Simulation summary

DFT-LDA run on rutile TiO₂ supercell (12 formula units) containing 1 oxygen vacancy and 1 Be substituting for Ti, lowest arrangement found, stress-free, space group P1, the ideal rutile cell's axes a ≤ b, single domain at 0 K and fixed strain (remark: the same calculation in r2SCAN+rVV10 missed its lab check; the cell is polar, so this may be a frozen ferroelectric's response; undoped rutile TiO2 comes out much too soft) finished: isotropic average of the static dielectric tensor = 105, ε_s along a = 78.9, static dielectric constant along b = 78.1, static dielectric constant along c = 159
r2SCAN meta-GGA run on Eu-substituted m-phase HfO₂ (P21/c) with a Eu cation fraction of 6.25% and a compensating O-vacancy fraction of 1.56%, stress-free, one quasi-random Hf30Eu2O63 cell finished: tr(ε^S)/3 (static, relative) = 17.6, lowest principal static dielectric constant at constant strain = 14.9, intermediate principal static dielectric constant at constant strain = 18.1, largest eigenvalue of the static dielectric tensor at fixed strain = 19.8
r²SCAN+rVV10 run on Ba-substituted m-phase ZrO₂ (P21/c) with a Ba cation fraction of 6.25% and a compensating O-vacancy fraction of 3.12%, clamped to the polar phase's (111) plane at 0% biaxial strain, in its own lowest orientation, one quasi-random Zr30Ba2O62 cell (remark: not checked against measurements; the monoclinic phase is strongly distorted) finished: tr(ε^S)/3 (static, relative) = 22.3, zero-frequency out-of-plane permittivity, strain-clamped, with long axis roughly 55° and twofold axis roughly 55° from the film normal and the normal in the obtuse monoclinic angle = 24.7, average ion-clamped dielectric constant ε_∞ = 5.01, lowest principal static dielectric constant at constant strain = 20.1, intermediate principal static dielectric constant at constant strain = 21.4, largest eigenvalue of the static dielectric tensor at fixed strain = 25.3
r²SCAN+rVV10 run on tetragonal (P42/nmc) HfO2 with Fe on 6.25% of the cation sites and compensating vacancies on 1.56% of the O sites, stress-free, one quasi-random Hf30Fe2O63 cell (remark: this method missed its lab check; the tetragonal cell is distorted, and is tetragonal only on average) finished: tr(ε^S)/3 (static, relative) = 30.9, lowest principal static dielectric constant at constant strain = 19.6, intermediate principal static dielectric constant at constant strain = 29.6, largest eigenvalue of the static dielectric tensor at fixed strain = 43.4
r²SCAN+rVV10 run on polar orthorhombic (Pca21) ZrO2 with Ca on 3.12% of the cation sites and compensating vacancies on 1.56% of the O sites, (001) film at +3% biaxial strain, one quasi-random Zr31CaO63 cell (remark: not checked against measurements) finished: tr(ε^S)/3 (static, relative) = 29.3, ε_⊥ (static, normal to the film plane, fixed strain) = 31.6, average ion-clamped dielectric constant ε_∞ = 4.96, static dielectric constant for E ∥ a (long axis), clamped cell = 22.5, static dielectric constant along b at fixed strain = 33.9, static relative permittivity ε_r along the polar c-axis at constant strain = 31.6
HSE06 hybrid DFT run on tetragonal (P42/nmc) HfO2 with La on 12.5% of the cation sites and W on 6.25% of the cation sites, stress-free, one quasi-random Hf26La4W2O64 cell (remark: the same calculation in r2SCAN+rVV10 missed its lab check; the tetragonal cell is distorted, and is tetragonal only on average) finished: tr(ε^S)/3 (static, relative) = 35.9, lowest principal static dielectric constant at constant strain = 21.8, intermediate principal static dielectric constant at constant strain = 40.7, largest eigenvalue of the static dielectric tensor at fixed strain = 45.3
r²SCAN+rVV10 run on strontium-doped tetragonal Hf₀.₅Zr₀.₅O₂ (space group P42/nmc) with Sr on 6.25% of its cation sites and compensating vacancies on 3.12% of its O sites, clamped to the polar phase's (001) plane at 0% biaxial strain, in its own lowest orientation, one quasi-random Hf15Zr15Sr2O62 cell (remark: this method missed its lab check; the tetragonal cell is distorted, and is tetragonal only on average) finished: tr(ε^S)/3 (static, relative) = 30.5, ε_⊥ at constant strain (4-fold axis in-plane) = 35.1, lowest principal static dielectric constant at constant strain = 25.1, intermediate principal static dielectric constant at constant strain = 28.9, largest eigenvalue of the static dielectric tensor at fixed strain = 37.4
DFT-LDA run on iron-doped tetragonal ZrO₂ (space group P42/nmc) with Fe on 12.5% of its cation sites and compensating vacancies on 3.12% of its O sites, stress-free, one quasi-random Zr28Fe4O62 cell (remark: the same calculation in r2SCAN+rVV10 missed its lab check; the tetragonal cell is distorted, and is tetragonal only on average; the gap is narrow, which makes responses unsure) finished: tr(ε^S)/3 (static, relative) = 29.5, lowest principal static dielectric constant at constant strain = 25.4, intermediate principal static dielectric constant at constant strain = 29.6, largest eigenvalue of the static dielectric tensor at fixed strain = 33.5
HSE06 hybrid DFT run on monoclinic P21/c phase of HfO₂ with 6.25 cat.% Sc, a compensating O-vacancy site fraction of 1.56% and an uncompensated one of 3.12%, stress-free, one quasi-random Hf30Sc2O61 cell (remark: not checked against measurements) finished: tr(ε^S)/3 (static, relative) = 17.0, average ion-clamped dielectric constant ε_∞ = 4.57, lowest principal static dielectric constant at constant strain = 14.6, intermediate principal static dielectric constant at constant strain = 17.4, largest eigenvalue of the static dielectric tensor at fixed strain = 19.1
HSE06 hybrid DFT run on ZrO₂ in the tetragonal P42/nmc phase with 6.25% calcium and 6.25% tungsten substitution on the cation sublattice, stress-free, one quasi-random Zr28Ca2W2O64 cell (remark: the same calculation in r2SCAN+rVV10 missed its lab check; the tetragonal cell is distorted, and is tetragonal only on average) finished: tr(ε^S)/3 (static, relative) = 44.0, lowest principal static dielectric constant at constant strain = 21.5, intermediate principal static dielectric constant at constant strain = 47.2, largest eigenvalue of the static dielectric tensor at fixed strain = 63.2
DFT (PBEsol) run on Sr-substituted polar orthorhombic HfO₂ with Sr on 3.12% of cation sites and 1.56% of the O sites vacant to compensate it, (001) film at +2% biaxial strain, one quasi-random Hf31SrO63 cell (remark: not checked against measurements) finished: tr(ε^S)/3 (static, relative) = 25.2, ε_⊥ (static, normal to the film plane, fixed strain) = 25.6, average ion-clamped dielectric constant ε_∞ = 5.06, static dielectric constant for E ∥ a (long axis), clamped cell = 21.8, static dielectric constant along b at fixed strain = 28.2, static relative permittivity ε_r along the polar c-axis at constant strain = 25.6
DFT-LDA run on La-substituted m-phase Hf₀.₅Zr₀.₅O₂ (P21/c) with a La cation fraction of 6.25% and a compensating O-vacancy fraction of 1.56%, clamped to the polar phase's (001) plane at -3% biaxial strain, in its own lowest orientation, one quasi-random Hf15Zr15La2O63 cell (remark: not checked against measurements) finished: tr(ε^S)/3 (static, relative) = 18.1, static permittivity normal to the film at fixed strain, with its long axis along the film's normal and its twofold axis in the film's plane = 16.1, average ion-clamped dielectric constant ε_∞ = 5.20, lowest principal static dielectric constant at constant strain = 15.8, intermediate principal static dielectric constant at constant strain = 18.8, largest eigenvalue of the static dielectric tensor at fixed strain = 19.8
r²SCAN+rVV10 run on Ca-substituted polar orthorhombic HfO₂ with Ca on 3.12% of cation sites and 1.56% of the O sites vacant to compensate it, (111) film at -1% biaxial strain, one quasi-random Hf31CaO63 cell (remark: not checked against measurements) finished: tr(ε^S)/3 (static, relative) = 20.3, ε_⊥ (static, normal to the film plane, fixed strain) = 21.3, average ion-clamped dielectric constant ε_∞ = 4.68, static dielectric constant for E ∥ a (long axis), clamped cell = 18.2, static dielectric constant along b at fixed strain = 21.4, static relative permittivity ε_r along the polar c-axis at constant strain = 21.3
DFT (PBEsol) run on perovskite-phase SrTiO₃ with Zr occupying 4 of the Ti sites in 8 formula units, one quasi-random cell, stress-free, space group Cc, pseudocubic axes a ≤ b ≤ c, single domain at 0 K and fixed strain (remark: the same calculation in r2SCAN+rVV10 missed its lab check; the cell is polar, so this may be a frozen ferroelectric's response; omits the quantum motion that keeps real SrTiO3 non-polar) finished: isotropic average of the static dielectric tensor = 65.0, ε_s along a = 71.3, static dielectric constant along b = 61.8, static dielectric constant along c = 61.8
r²SCAN+rVV10 run on tetragonal (P42/nmc) Hf0.5Zr0.5O2 with Gd on 12.5% of the cation sites and compensating vacancies on 3.12% of the O sites, stress-free, one quasi-random Hf14Zr14Gd4O62 cell (remark: this method missed its lab check; the tetragonal cell is distorted, and is tetragonal only on average; nearer to cubic than to tetragonal) finished: tr(ε^S)/3 (static, relative) = 30.0, lowest principal static dielectric constant at constant strain = 25.3, intermediate principal static dielectric constant at constant strain = 30.7, largest eigenvalue of the static dielectric tensor at fixed strain = 34.1
r2SCAN meta-GGA run on ZrO₂, tetragonal, S.G. P42/nmc, 6.25% of cation sites occupied by Ti, clamped to the polar phase's (111) plane at +3% biaxial strain, in its own lowest orientation, one quasi-random Zr30Ti2O64 cell (remark: the same calculation in r2SCAN+rVV10 missed its lab check; the tetragonal cell is distorted, and is tetragonal only on average) finished: tr(ε^S)/3 (static, relative) = 61.5, static ε_zz at fixed strain, z along the film normal and the fourfold axis at about 55° to z = 32.4, lowest principal static dielectric constant at constant strain = 18.6, intermediate principal static dielectric constant at constant strain = 38.1, largest eigenvalue of the static dielectric tensor at fixed strain = 127.9